DFT results

crystal, space group, case, theory, remark, result, experimental value
rutile SnO2, P42/mnm, -, r²SCAN+rVV10, -, hole mass (harmonic mean over directions) 1.412 m_e, -
K2AgBiCl6, Fm-3m, -, PBEsol, -, hole mass (harmonic mean over directions) 0.375 m_e, -
ordered K1.75Na0.25O, P-43m, -, PBE, -, hole mass (harmonic mean over directions) 4.380 m_e; highest zone-centre vibration of the computed cell 303.1 cm⁻¹, -
Al2BeC2, P-3m1, -, TPSS, -, hole mass (harmonic mean over directions) 0.519 m_e, -
ZB GaAs, -, +0.75% shear strain between [110] and [001], PBE+D3, doubtful: the gap is so narrow that the bands may be inverted, hole mass (harmonic mean over directions) 0.048 m_e, unstrained GaAs (F-43m): hole mass 0.5 m_e (298 K)
3C-SiC, F-43m, at 6 GPa, PBEsol, -, hole mass (harmonic mean over directions) 0.500 m_e, "SiC (3C, F-43m) at ambient pressure: hole mass 0.45 m_e"
Mg2TiO4, Fd-3m, on the lattice of Mg2SiO4, PBEsol, -, hole mass (harmonic mean over directions) 1.832 m_e, -
chalcopyrite GaAgS2, I-42d, -, PBE, -, hole mass (harmonic mean over directions) 0.363 m_e, -